Formula, Space group, System, Theory, ΔH_f [eV per atom], expt.
V2O3(OH)2, C2/m, -, r2SCAN+rVV10, -2.09, -
Sc31ZrAg32, Im-3m, -, DFT-PBEsol, -0.30, -
kesterite Ag2ZnGeS4, I-4, -, hybrid DFT (HSE06), -0.50, "Ag2ZnGeS4 (phase not stated): formation enthalpy = -449.2 kJ/mol (298.15 K, from equilibrium with GeS, GeS2 and ZnS, extrapolated from about 500 K, EMF of galvanic cells)"
Ba3Co(CN)3, P63/m, -, DFT (r2SCAN), -0.73, -
Co8Si15P, F-43m, no spin, DFT (r2SCAN), -0.40, -
HfZr4N5, I4/m, -, DFT (r2SCAN), -1.94, -
NaCrF4, P21/c, -, r2SCAN+U, -3.07, -
Ga4SnSb2Te, I-42m, -, DFT (r2SCAN), -0.21, -
Lu2Mo4O15, P21/c, -, r2SCAN+U, -2.47, -
Ge3TeSe2, P-3m1, -, r2SCAN+rVV10, -0.16, -
Zn2Ta2O7, Fd-3m, -, DFT (r2SCAN), -2.38, -
MgCoSi2, Cmcm, -, DFT (r2SCAN), -0.22, -
CaCu5-type ThFe5, -, -, DFT (r2SCAN), 0.02, -
Zr3SiC, Cmcm, -, DFT (r2SCAN), -0.88, -
Ta5B6, Cmmm, -, DFT-PBEsol, -0.85, -
Ac3In11, Immm, -, r2SCAN+rVV10, -0.48, -